Simulation summary

compound  space group  case  method  remark  result
TaC  Fm-3m, No. 225  isolated 0.39 nm thick (111) slab, 3-atomic-layer slab, Ta termination on both surfaces, 300 K, current ∥ [1-21]  r²SCAN  not checked against measurements  ballistic conductance normalised to width 3.22 G₀/nm; G_ballistic/A 0.646 ×10¹⁵ S/m²; bulk-normalized ballistic conductance per area 0.583; σ/σ_bulk (same constant τ) 0.202
MoSi2  I4/mmm, No. 139  isolated 1.19 nm thick (101) slab, 12-atomic-layer slab, both surfaces Si-terminated, unrelaxed spacing of 0.99 Å to the subsurface Mo layer, ordered Cl adlayer (7.4 atoms/nm²) on the top surface, T = 300 K, transport along [1-1-1]  PBEsol on rescaled r2SCAN geometries  not checked against measurements; the adsorbed atoms are so close that they probably repel and overlap  ballistic conductance normalised to width 3.50 G₀/nm; G_ballistic/A 0.230 ×10¹⁵ S/m²; bulk-normalized ballistic conductance per area 1.48; σ/σ_bulk (same constant τ) 0.799; ballistic conductance ratio G/G_clean (same crystallographic direction) 0.554
TaN  Fm-3m, No. 225  isolated 1.09 nm thick (110) slab, number of atomic layers: 7, T: 300 K, transport axis: [1-10]  r²SCAN  not checked against measurements; magnetic here, unlike the bulk, perhaps spuriously  ballistic conductance per unit width at E − E_F = -0.2 eV 8.88 G₀/nm; ballistic conductance per unit width at E − E_F = -0.1 eV 8.78 G₀/nm; ballistic conductance per unit width at E − E_F = +0.1 eV 8.11 G₀/nm; ballistic conductance per unit width at E − E_F = +0.2 eV 7.60 G₀/nm
NiSi  Pnma, No. 62  isolated 3 nm thick (010) slab, thickness: 18 atomic layers, top-side adsorbate: ordered H at 3.5 atoms/nm², temperature: 300 K, transport direction: [001]  r²SCAN  not checked against measurements  ballistic conductance per unit width at E − E_F = -0.2 eV 13.4 G₀/nm; ballistic conductance per unit width at E − E_F = -0.1 eV 13.9 G₀/nm; ballistic conductance per unit width at E − E_F = +0.1 eV 13.6 G₀/nm; ballistic conductance per unit width at E − E_F = +0.2 eV 14.0 G₀/nm
Os  P63/mmc, No. 194  isolated 0.65 nm thick (0001) slab, thickness: 3 atomic layers, top-side adsorbate: ordered H at 7.7 atoms/nm², temperature: 300 K, transport direction: [11-20]  r²SCAN  not checked against measurements  ballistic conductance per unit width at E − E_F = -0.2 eV 8.69 G₀/nm; ballistic conductance per unit width at E − E_F = -0.1 eV 9.51 G₀/nm; ballistic conductance per unit width at E − E_F = +0.1 eV 10.3 G₀/nm; ballistic conductance per unit width at E − E_F = +0.2 eV 10.7 G₀/nm